Simulation summary

MgTeO3 (space group R-3) / r2SCAN meta-GGA / incompressibility 52 GPa